DFT results

| Compound | Space group | System | Theory | Remark | Result |
|---|---|---|---|---|---|
| MgZn2 | C2/c | (001)-plane biaxial strain: +1.5%, cell clamped out of plane | PBEsol | - | density of states within about 0.2 eV of the Fermi level 0.261 states/eV per atom; energy relative to the unstrained cell 1.362 meV/atom |
| LiO | F-43m | - | LDA | - | density of states within about 0.2 eV of the Fermi level 1.769 states/eV per atom; mean Fermi velocity 1.750 10⁵ m/s; energy relative to the P63/mmc structure 798.8 meV/atom |
| Pt3Ag5 | P4/mmm | - | PBEsol | doubtful | density of states within about 0.2 eV of the Fermi level 0.720 states/eV per atom |
| VRh8 | I4/mmm | at 9 GPa | r2SCAN | - | density of states within about 0.2 eV of the Fermi level 0.973 states/eV per atom |
| PtPd3Ni2Si3 | Amm2 | - | PBEsol | - | density of states within about 0.2 eV of the Fermi level 0.238 states/eV per atom |
| CdV2S6 | C2/m | - | LDA | doubtful | density of states within about 0.2 eV of the Fermi level 0.452 states/eV per atom |
| PdNiAu6 | I4/mmm | (001) plane strained biaxially by -2% | r2SCAN | - | density of states within about 0.2 eV of the Fermi level 0.486 states/eV per atom; energy relative to the unstrained cell 2.384 meV/atom; mean in-plane stress, positive in tension -1.154 GPa |
| Pd3Se4 | C2/m | uniaxial [100] strain of -0.5% | HSE06 | - | density of states within about 0.2 eV of the Fermi level 0.342 states/eV per atom |
| CoPdNi6 | P-6m2 | - | r2SCAN | - | density of states within about 0.2 eV of the Fermi level 1.476 states/eV per atom; spin polarisation near the Fermi level -80.52 %; largest spin moment on one atom 2.064 μB |
| LaCeCu2Si2 | P-3m1 | - | PBEsol | - | density of states within about 0.2 eV of the Fermi level 1.362 states/eV per atom; spin polarisation near the Fermi level 37.05 %; largest spin moment on one atom 0.395 μB |
| ZnRhSi2 | P4/nmm | - | mBEEF | - | density of states within about 0.2 eV of the Fermi level 0.283 states/eV per atom |
| Pt4Ag3Sn | I4/mmm | (110) plane strained biaxially by -2.4% | SG4 | doubtful: the k-mesh, or the interpolation on it, may be too coarse | density of states within about 0.2 eV of the Fermi level 0.342 states/eV per atom |
| dichromium nitride (Cr2N) | I4_1/amd | - | r2SCAN | - | density of states within about 0.2 eV of the Fermi level 0.970 states/eV per atom |
| LaRhIn4Si2 | P4/mmm | - | r2SCAN+SOC | - | density of states within about 0.2 eV of the Fermi level 0.291 states/eV per atom |
| Ru2PtAl3 | Cmmm | - | r2SCAN+rVV10 | doubtful: the average over energy may be far from the value at the Fermi level itself, and can even change the other way | density of states within about 0.2 eV of the Fermi level 0.228 states/eV per atom |
| TiTeSe2 | Pm | uniaxial [100] strain of +1.2% | rev-vdW-DF2 | doubtful: the average over energy may be far from the value at the Fermi level itself, and can even change the other way | density of states within about 0.2 eV of the Fermi level 0.230 states/eV per atom |